Calculated properties

Re at the Si position in beta-Si3N4 (net spin 1 μB at charge -4 and 2 μB at charge -5, in a metastable form at charge -5) was studied in HSE06 hybrid DFT (remark: one charge is never the lowest (negative U); an unsure charge correction; one charge would lose its carrier to a band; such values missed their lab check), where its structural relaxation energy of the q = -4 state from the atomic positions of the q = -5 state equals 0.93 eV, its Huang–Rhys factor in charge state -4, starting from the geometry of charge state -5 equals 31, its ħΩ (charge -4, -4/-5 configuration coordinate) equals 25 meV, its structural relaxation energy of the q = -5 state from the atomic positions of the q = -4 state equals 1.18 eV, its Huang–Rhys factor in charge state -5, starting from the geometry of charge state -4 equals 36 and its ħΩ (charge -5, -4/-5 configuration coordinate) equals 29 meV.
Within DFT (PBEsol), Ru_4 cluster on the bare (0001) surface of θ-TaN with Ta as the outermost layer (lowest flat-lying form) is found to have a smallest Ru-Ru separation within the cluster of 2.77 Å, a min. distance to a surface tantalum atom of 2.46 Å, a Bader net charge on the supported cluster (positive = electron-deficient) of -2.75 e, a Hirshfeld-partitioned net spin moment on the supported cluster of 0.0 Bohr magnetons and a cluster/support interaction energy with the isolated cluster kept at its adsorbed geometry (positive for attraction) of 22.89 eV.
the gas-phase dissociation Ti(CF3)(OMe)3⁻ → Ti(CF3)(OMe)2 + OCH3⁻ was studied in ωB97M-V//ωB97X-D3(BJ) (remark: not checked against measurements), where its ΔE of dissociation at 0 K equals 3.70 eV.
Within HSE06 hybrid DFT, a pair made of interstitial H and a Si vacancy in α-quartz SiO2 (charge 0, spin 1/2, about C1 symmetry, nucleus: O with 1 O at 1.33 Å, part of the defect and with the most spin) is found to have an isotropic part of the ¹⁷O hyperfine tensor of -44.6 MHz, an anisotropic ¹⁷O hyperfine coupling constant b (A∥ = a + 2b) of -122 MHz, a nuclear quadrupole coupling constant of ¹⁷O of 20.3 MHz, a η_Q of 0.52, a N↑ − N↓ in the atom's Voronoi cell of 0.727 electrons and an integrated s spin density inside the atomic PAW sphere of 0.010 electrons.